Ca2B2O5 (P212121); HSE06; computed smallest valence-to-conduction band separation at the same k-point 6.66 eV; computed band gap in the presence of spin-orbit coupling 6.55 eV
ZnPdTeO<sub>6</sub> (P-31c, No. 163); GW (G₀W₀@r²SCAN); computed smallest valence-to-conduction band separation at the same k-point 3.32 eV; Z<sub>VBM</sub> 0.73; quasiparticle weight at the conduction band minimum 0.75; computed band gap in the presence of spin-orbit coupling 3.27 eV; computed direct band gap with SOC 3.32 eV
RbTaH<sub>2</sub>Cl<sub>8</sub> (P-1, No. 2); HSE06; computed smallest valence-to-conduction band separation at the same k-point 4.11 eV; computed band gap in the presence of spin-orbit coupling 3.97 eV; computed direct band gap with SOC 4.04 eV
Na<sub>4</sub>LiCl<sub>5</sub> (C2/m, No. 12); HSE06; computed smallest valence-to-conduction band separation at the same k-point 6.69 eV; computed band gap in the presence of spin-orbit coupling 6.65 eV